Calculated properties

Q: What does transition-state theory on optB88-vdW//r2SCAN+rVV10 give for the reaction [C4H9N]H* + RuO4 → [C4H9N]ORuO2(OH)* at a full inhibitor layer of butylamine (bound by BuNH2 → C4H10N* + ½ H2; 6.1 per nm²) on bare Cu(111) slab (1.48 nm² slab cell, gas phase at 10 Pa) (remark: not checked against measurements; an unconfirmed saddle; the adsorbed precursor is ionized, so this holds only at about one per cell; with estimated vibrations)?
A: The activation energy for reaction out of the adsorbed state from the Arrhenius equation at 250 °C is 1.25 eV and the log10 of the surface reaction rate constant relative to the adsorbed state, k in s⁻¹, T = 250 °C is 0.3.

Task: estimate the transition-state theory on optB88-vdW//r2SCAN+rVV10 result for the reaction [C5H7O2]* + Ru(tmm)(CO)3 → [C5H7O2]Ru(tmm)(CO)2* + CO (Ru(tmm)(CO)3 = tricarbonyl(trimethylenemethane)ruthenium) at a full inhibitor layer of acetylacetone (enol) (bound by Hacac + NH2* → C5H7O2* + NH3; 3.4 per nm²), less one molecule per cell, on amorphous Si3N4 with 4.3 NH2 and 4.3 NH per nm² (1.16 nm² cell, gas at 10 Pa) (remark: not checked against measurements; an unconfirmed saddle; its edge-sharing tetrahedra may be unusually reactive; one patch of a glass that a learned potential made; the slab has a lower form; with estimated vibrations).
Answer: activation energy for reaction out of the adsorbed state from the Arrhenius equation at 250 °C 1.90 eV, log10 of the surface reaction rate constant relative to the adsorbed state, k in s⁻¹, T = 250 °C -4.8, log10(k_rev/s⁻¹) at 250 °C 5.8 and log10 γ (γ = reaction probability per collision) at 250 °C -14.8

Q: What does transition-state theory on r2SCAN+rVV10 give for the reaction Ru(tmm)(CO)3 → Ru(tmm)(CO)2* + CO (Ru(tmm)(CO)3 = tricarbonyl(trimethylenemethane)ruthenium) at a full inhibitor layer of ethanol (bound by EtOH + OH* → C2H5O* + H2O; 5.6 per nm²), less one molecule per cell, on OH-covered Cu2O(100) (5.6 bridging OH per nm²), a model for native Cu oxide (1.43 nm² slab cell, gas phase at 10 Pa) (remark: not checked against measurements; with estimated vibrations)?
A: The activation energy for reaction out of the adsorbed state from the Arrhenius equation at 250 °C is 2.27 eV, the log10 of the prefactor of the reaction from the adsorbed state in s⁻¹ at 250 °C is 12.4, the log10 of the surface reaction rate constant relative to the adsorbed state, k in s⁻¹, T = 250 °C is -9.5, the log10(k_rev/s⁻¹) at 250 °C is 1.0, the Arrhenius activation energy for product desorption into the gas phase at 250 °C is 1.33 eV and the log10 of the product desorption prefactor in s⁻¹ (250 °C) is 15.8.

Q: What does transition-state theory on r2SCAN+rVV10 give for the reaction O-H* + GeCl4 → O-GeCl3* + HCl on amorphous SiO2 with 4.1 OH per nm² (1.45 nm² cell, gas at 10 Pa) (remark: this method missed its lab check on sticking probabilities; a higher saddle may lie on the way; one patch of a glass that a learned potential made; the adsorbed and transition states count from slightly different forms of the surface; the slab has a lower form)?
A: The activation energy for reaction out of the adsorbed state from the Arrhenius equation at 250 °C is 0.88 eV, the log10 of the prefactor of the reaction from the adsorbed state in s⁻¹ at 250 °C is 11.5 and the log10 of the surface reaction rate constant relative to the adsorbed state, k in s⁻¹, T = 250 °C is 3.1.

Task: estimate the transition-state theory on optB88-vdW//r2SCAN+rVV10 result for the reaction HfCp(NMe2)3 → C11H22HfN3* + H* (by C-H scission; HfCp(NMe2)3 = (cyclopentadienyl)tris(dimethylamido)hafnium) at a full inhibitor layer of 3-hexyne (bound by hexyne → C6H9* + ½ H2; 3.2 per nm²), less one molecule per cell, on bare Ru(0001) slab (1.57 nm² slab cell, gas phase at 10 Pa) (remark: not checked against measurements; with estimated vibrations).
Answer: activation energy for reaction out of the adsorbed state from the Arrhenius equation at 250 °C 1.01 eV, log10 of the surface reaction rate constant relative to the adsorbed state, k in s⁻¹, T = 250 °C -1.4, log10(k_rev/s⁻¹) at 250 °C 9.4 and log10 γ (γ = reaction probability per collision) at 250 °C -12.6

Q: What does transition-state theory on optB88-vdW//r2SCAN+rVV10 give for the reaction Mo(PhEt)2 → C16H19Mo* + H* (by C-H scission, on the surface's metal atoms; Mo(PhEt)2 = bis(ethylbenzene)molybdenum) at a full inhibitor layer of butanethiol (bound by BuSH → C4H9S* + ½ H2; 5.6 per nm²) on pristine TiN(100) (1.78 nm² slab cell, gas phase at 10 Pa) (remark: not checked against measurements; from a constrained structure, not a true saddle; its electronic state is in doubt; the inhibitors move aside, over an unknown barrier; the reference layer relaxed to a lower form; with estimated vibrations)?
A: The activation energy for reaction out of the adsorbed state from the Arrhenius equation at 250 °C is 4.42 eV and the log10 of the surface reaction rate constant relative to the adsorbed state, k in s⁻¹, T = 250 °C is -29.8.

Task: estimate the transition-state theory on rev-vdW-DF2//r2SCAN+rVV10 result for the reaction [C4H10O3Si]H* + HfCl4 → [C4H10O3Si]HfCl3* + HCl at a full inhibitor layer of butyltrihydroxysilane (bound by Si(nBu)(OH)3 → SiC4H11O3* + ½ H2; 5.4 per nm²), less one molecule per cell, on bare W(110) slab (1.48 nm² slab cell, gas phase at 10 Pa) (remark: not checked against measurements; from a constrained structure, not a true saddle; the reference layer relaxed to a lower form; with estimated vibrations).
Answer: activation energy for reaction out of the adsorbed state from the Arrhenius equation at 250 °C 0.62 eV, log10 of the surface reaction rate constant relative to the adsorbed state, k in s⁻¹, T = 250 °C 5.3 and log10 γ (γ = reaction probability per collision) at 250 °C -9.2

Q: What does transition-state theory on ωB97M-V//r2SCAN+rVV10 give for the reaction O-H* + Ru(EtCp)2 → O-Ru(EtCp)* + EtCpH (Ru(EtCp)2 = bis(ethylcyclopentadienyl)ruthenium) at a full inhibitor layer of trimethoxy(propyl)silane (bound by Si(nPr)(OMe)3 + H* → SiC5H13O2* + CH4O; 2.5 per nm²), less one molecule per cell, on OH-terminated amorphous HfO2 (6.7 OH nm⁻²) (1.19 nm² slab cell, gas phase at 10 Pa) (remark: not checked against measurements; a surface atom is drawn up, over an unknown barrier; an unconfirmed saddle; one patch of a glass that a learned potential made; with estimated vibrations)?
A: The activation energy for reaction out of the adsorbed state from the Arrhenius equation at 250 °C is 3.72 eV, the log10 of the surface reaction rate constant relative to the adsorbed state, k in s⁻¹, T = 250 °C is -23.3, the log10(k_rev/s⁻¹) at 250 °C is 6.8 and the log10 γ (γ = reaction probability per collision) at 250 °C is -32.0.

Q: What does transition-state theory on HSE06-D3(BJ)//r2SCAN+rVV10 give for the reaction O-H* + Ru(EtCp)2 → O-Ru(EtCp)* + EtCpH (Ru(EtCp)2 = bis(ethylcyclopentadienyl)ruthenium) at a full inhibitor layer of trimethoxy(propyl)silane (bound by Si(nPr)(OMe)3 + H* → SiC5H13O2* + CH4O; 2.3 per nm²), less one molecule per cell, on hydroxylated m-ZrO2(-111) with 4.5 bridging OH/nm² (1.33 nm² slab cell, gas phase at 10 Pa) (remark: not checked against measurements; with estimated vibrations)?
A: The activation energy for reaction out of the adsorbed state from the Arrhenius equation at 250 °C is 3.05 eV, the log10 of the surface reaction rate constant relative to the adsorbed state, k in s⁻¹, T = 250 °C is -16.9, the log10(k_rev/s⁻¹) at 250 °C is 9.2 and the log10 γ (γ = reaction probability per collision) at 250 °C is -23.0.

Q: What does transition-state theory on r2SCAN+rVV10 give for the reaction O-H* + GeH4 → O-GeH3* + H2 on amorphous Si2N2O functionalized with NH2 at 1.7/nm², OH at 3.4/nm² and NH at 3.4/nm² (1.18 nm² slab cell, gas phase at 10 Pa) (remark: this method missed its lab check on sticking probabilities; its edge-sharing tetrahedra may be unusually reactive; one patch of a glass that a learned potential made; the slab has a lower form)?
A: The activation energy for reaction out of the adsorbed state from the Arrhenius equation at 250 °C is 1.56 eV, the log10 of the prefactor of the reaction from the adsorbed state in s⁻¹ at 250 °C is 11.1, the log10 of the surface reaction rate constant relative to the adsorbed state, k in s⁻¹, T = 250 °C is -3.9, the log10(k_rev/s⁻¹) at 250 °C is -5.6 and the log10 γ (γ = reaction probability per collision) at 250 °C is -16.4.

Q: What does transition-state theory on r2SCAN+rVV10 give for the reaction HfCl4 → HfCl4* (between the inhibitors) at a full inhibitor layer of trimethoxy(propyl)silane (bound by Si(nPr)(OMe)3 → SiC5H13O2* + CH2O* + ½ H2; 2.0 per nm²), less one molecule per cell, on bare Mo(110) slab (1.54 nm² slab cell, gas phase at 10 Pa) (remark: not checked against measurements; from a constrained structure, not a true saddle; the top may be a constrained point on the way into the layer; with estimated vibrations)?
A: The activation energy for reaction out of the adsorbed state from the Arrhenius equation at 250 °C is 1.95 eV, the log10 of the prefactor of the reaction from the adsorbed state in s⁻¹ at 250 °C is 13.5, the log10 of the surface reaction rate constant relative to the adsorbed state, k in s⁻¹, T = 250 °C is -5.3, the log10(k_rev/s⁻¹) at 250 °C is -7.9 and the log10 γ (γ = reaction probability per collision) at 250 °C is 0.0.

Task: estimate the transition-state theory on HSE06-D3(BJ)//r2SCAN+rVV10 result for the reaction [C2H3O2]* + MoO2Cl2 → Cl* + [C2H3O2]MoO2Cl* at a full inhibitor layer of acetic acid (bound by AcOH + OH* → C2H3O2* + H2O; 3.9 per nm²) on amorphous Ta2O5 with 4.7 OH per nm² (1.27 nm² cell, gas at 10 Pa) (remark: not checked against measurements; a lower path may exist; from a constrained structure, not a true saddle; one patch of a glass that a learned potential made; the reference layer relaxed to a lower form; the slab has a lower form; the top may be a constrained point on the way into the layer; with estimated vibrations).
Answer: activation energy for reaction out of the adsorbed state from the Arrhenius equation at 400 °C 0.70 eV, log10 of the surface reaction rate constant relative to the adsorbed state, k in s⁻¹, T = 400 °C 8.3 and log₁₀ of the forward reaction rate per surface site (s⁻¹) at 400 °C, back reaction ignored 3.8

Task: estimate the transition-state theory on rev-vdW-DF2//r2SCAN+rVV10 result for the reaction Si-H* + BCl3 → Si-Cl* + BHCl2 on Si(100)-(2×1), with one H on each dimer atom (1.18 nm² cell, gas at 10 Pa) (remark: this method missed its lab check on sticking probabilities).
Answer: activation energy for reaction out of the adsorbed state from the Arrhenius equation at 250 °C 0.56 eV, log10 of the surface reaction rate constant relative to the adsorbed state, k in s⁻¹, T = 250 °C 6.2, log10(k_rev/s⁻¹) at 250 °C 6.4 and log10 γ (γ = reaction probability per collision) at 250 °C -7.7

Q: What does transition-state theory on optB88-vdW//r2SCAN+rVV10 give for the reaction Hf(NMe2)4 → C8H23HfN4* + H* (by C-H scission; Hf(NMe2)4 = tetrakis(dimethylamido)hafnium) at a full inhibitor layer of aniline (bound by aniline → aniline*; 1.8 per nm²), less one molecule per cell, on bare Pt(111) (1.67 nm² cell, gas at 10 Pa) (remark: not checked against measurements; with estimated vibrations)?
A: The activation energy for reaction out of the adsorbed state from the Arrhenius equation at 250 °C is 0.94 eV, the log10 of the surface reaction rate constant relative to the adsorbed state, k in s⁻¹, T = 250 °C is 4.1, the log10(k_rev/s⁻¹) at 250 °C is 6.9 and the log10 γ (γ = reaction probability per collision) at 250 °C is 0.0.

Q: What does transition-state theory on optB88-vdW//r2SCAN+rVV10 give for the reaction Mo(CO)6 → Mo(CO)5* + CO at a full inhibitor layer of 1,2,4-triazole (bound by triazole + OH* → C2H2N3* + H2O; 2.7 per nm²), less one molecule per cell, on OH-terminated amorphous Al2O3 (7.2 OH nm⁻²) (1.11 nm² slab cell, gas phase at 10 Pa) (remark: not checked against measurements; one patch of a glass that a learned potential made; the slab has a lower form; with estimated vibrations)?
A: The activation energy for reaction out of the adsorbed state from the Arrhenius equation at 250 °C is 1.17 eV, the log10 of the surface reaction rate constant relative to the adsorbed state, k in s⁻¹, T = 250 °C is 1.0, the log10(k_rev/s⁻¹) at 250 °C is 7.2, the log10 k_des (k_des in s⁻¹) for the gaseous product at 250 °C is 12.5 and the log10 γ (γ = reaction probability per collision) at 250 °C is -9.2.

Task: estimate the transition-state theory on HSE06-D3(BJ)//r2SCAN+rVV10 result for the reaction Ge-H* + BCl3 → Ge-Cl* + BHCl2 on H/Si0.5Ge0.5(100)-(2×1) (two H per dimer, one on each atom) (1.22 nm² slab cell, gas phase at 10 Pa) (remark: r2SCAN+rVV10 missed its lab check on sticking probabilities; one random arrangement of the alloy).
Answer: activation energy for reaction out of the adsorbed state from the Arrhenius equation at 250 °C 0.46 eV, log10 of the surface reaction rate constant relative to the adsorbed state, k in s⁻¹, T = 250 °C 7.2, log10(k_rev/s⁻¹) at 250 °C 7.4 and log10 γ (γ = reaction probability per collision) at 250 °C -5.4

Q: What does transition-state theory on r2SCAN+rVV10 give for the reaction Ge-H* + GeCl4 → Ge-Cl* + GeHCl3 on Ge(100)-(2×1), with one H on each dimer atom (1.28 nm² cell, gas at 10 Pa) (remark: this method missed its lab check on sticking probabilities; with estimated vibrations)?
A: The activation energy for reaction out of the adsorbed state from the Arrhenius equation at 250 °C is 1.15 eV, the log10 of the prefactor of the reaction from the adsorbed state in s⁻¹ at 250 °C is 12.4, the log10 of the surface reaction rate constant relative to the adsorbed state, k in s⁻¹, T = 250 °C is 1.4, the log10(k_rev/s⁻¹) at 250 °C is -0.7 and the log10 γ (γ = reaction probability per collision) at 250 °C is -11.9.